Within HSE12s, the (11-20) surface of MnFe3Ni (R3m) (6.1 Å film) (remark: doubtful: the run may have ended in a false, metastable or unconverged electronic or spin state) is found to have a net magnetization of 2.7 μB/atom.
A Cl<sub>Se</sub> center (site 1 of 3) in CdHg<sub>4</sub>Se<sub>3</sub>Te<sub>2</sub> (No. 5) (1/9 substitution) was studied in BEEF-vdW (remark: doubtful: it includes the strain energy of another functional's geometry), where its energy of substitution equals -0.5 eV.
Within SOGGA11, a neutral P-on-As antisite (site 2 of 3) in Ga4Al2P3As3 (Pm) (24-atom cell, from the pure elements) (remark: doubtful: it includes the strain energy of another functional's geometry) is found to have an E<sub>form</sub> of -0.3 eV.
Cd substituting for Ni in BiNiF6 (R-3) (1 in 4) was studied in MS0 (remark: doubtful: it includes the strain energy of another functional's geometry), where its energy of substitution equals 0.6 eV.
Within SOGGA, an AgTeI(010) slab (No. 12) (4.2-Å-thick slab) (remark: doubtful: it includes the strain energy of another functional's geometry) is found to have a surface energy σ of 0.3 J m⁻².
A Cl<sub>Se</sub> center in Zr<sub>2</sub>Se (No. 194) (1/8 substitution) was studied in DFT (r2SCAN), where its density of electronic states g(E) within roughly 0.4 eV on either side of the Fermi level equals 0.654 states/eV per atom.
VCo<sub>7</sub> (No. 187) was studied in DFT (PBEsol) (remark: doubtful), where its density of electronic states g(E) within roughly 0.4 eV on either side of the Fermi level equals 1.103 states/eV per atom, its spin polarisation in the vicinity of the Fermi level equals -23.81 % and its maximum local spin moment equals 1.490 μ_B.
Within DFT (PBEsol), a Cs<sub>2</sub>CrF<sub>6</sub>(110) slab (No. 225) (9.4-Å-thick slab) is found to have a maximum local spin moment of 1.818 μ_B.
a TaNbN<sub>2</sub>(11-20) slab (No. 187) (8.8-Å-thick slab) was studied in MACE-MPA-0 (machine-learned potential), where its surface energy σ equals 2.6 J m⁻².
Within hybrid DFT (HSE06), Sr<sub>2</sub>PtSn<sub>6</sub> (No. 164) is found to have a density of electronic states g(E) within roughly 0.2 eV on either side of the Fermi level of 0.388 states/eV per atom.
Within DFT (r2SCAN), a CoPt<sub>2</sub>Cu(110) slab (No. 123) (3.8-Å-thick slab) is found to have a workfunction of 5.2 eV.
Within HSE06+D3, an ultrathin sheet of Zr<sub>2</sub>TiSe<sub>6</sub> (No. 162) (2L) is found to have an electron affinity χ of 5.1 eV.